Calculated properties

PBE+U gives orthorhombic Dy<sub>2</sub>CrSbO<sub>7</sub> (space group #74) a formation energy per atom of -3.05 eV atom⁻¹. r²SCAN predicts that Ga2TeSe (space group P-6m2) (remark: doubtful: it includes the strain energy of another functional's geometry) has a formation energy per atom of -0.53 eV atom⁻¹. r²SCAN gives KCu4S3 (space group P4/mmm) a formation energy per atom of -0.54 eV atom⁻¹. LDA predicts that pyrite-type PtBi<sub>2</sub> (space group #205) has a formation energy per atom of -0.26 eV atom⁻¹. r2SCAN+SOC gives tetragonal ThSb<sub>2</sub> (space group #129) a formation energy per atom of -0.93 eV atom⁻¹. PBE gives orthorhombic Mn<sub>2</sub>Co<sub>3</sub>Ni<sub>3</sub> (space group #25) (remark: doubtful: it includes the strain energy of another functional's geometry) a formation energy per atom of 0.04 eV atom⁻¹. r²SCAN predicts that hexagonal TaNb<sub>5</sub>N<sub>6</sub> (space group #174) has a formation energy per atom of -1.39 eV atom⁻¹. PBE gives orthorhombic Sr<sub>2</sub>Zr<sub>2</sub>TeSe<sub>5</sub> (space group #38) a formation energy per atom of -1.40 eV atom⁻¹. PBE gives BaSrTi2O6 (space group Amm2) (remark: doubtful: it includes the strain energy of another functional's geometry) a formation energy per atom of -3.08 eV atom⁻¹. PBE+D3(BJ) gives Sr2PbSnF8 (space group P4mm) a formation energy per atom of -3.10 eV atom⁻¹. LAK predicts that CuMnS2 (space group R-3m) (remark: not the ground state; doubtful: it includes the strain energy of another functional's geometry) has a formation energy per atom of -0.66 eV atom⁻¹. MACE-MPA-0 (machine-learned potential) predicts that tetragonal Fe<sub>4</sub>Pt (space group #139) has a formation energy per atom of -0.06 eV atom⁻¹. PBEsol predicts that tetragonal Sr<sub>2</sub>TiPbO<sub>6</sub> (space group #87) has a formation energy per atom of -2.48 eV atom⁻¹. PBEsol gives orthorhombic GaInP<sub>2</sub> (space group #46) a formation energy per atom of -0.28 eV atom⁻¹. vdW-DF-cx predicts that rhombohedral Sn<sub>3</sub>Zn<sub>2</sub>O<sub>5</sub> (space group #166) has a formation energy per atom of -1.12 eV atom⁻¹. r²SCAN gives monoclinic TaNbP<sub>2</sub> (space group #8) (remark: doubtful: it includes the strain energy of another functional's geometry) a formation energy per atom of -1.03 eV atom⁻¹.